Formula; Symmetry; Case; Method; Remark; Result
hexagonal intermetallic ScPdSn; P-62c, No. 190; (11-22) surface plane; DFT (r2SCAN); -; surface energy σ 1.1 J/m2
hexagonal ruthenium boride (Ru2B3); P63/mmc, No. 194; -; DFT-PBEsol; -; "ρph(300 K) along the most conductive axis 4.45 μΩ·cm; resistivity anisotropy ρ_max/ρ_min 1.87; Ziman resistivity ρe-ph at T = 77 K 0.36 μΩ·cm; temperature coefficient of the phonon-limited resistivity at 300 K 0.461 % per K; Drude relaxation time at 300 K 40.2 fs; plasma frequency (PBEsol) 4.81 eV"
tetragonal terbium nickel antimonide (Tb5Ni2Sb); I4/mcm, No. 140; -; r2SCAN+rVV10; 4f moments left out; magnetic moment 0.0 μ_B/atom
cubic magnesium nickel boride (MgNi3B); Pm-3m, No. 221; -; DFT-PBEsol; -; "shear modulus 50 GPa; Young's modulus of elasticity 137 GPa"